Computed values

SCAN+rVV10 gives orthorhombic NbCu2KS4 in Ama2 (remark: doubtful: it includes the strain energy of another functional's geometry) a formation enthalpy of -1.00 eV/atom.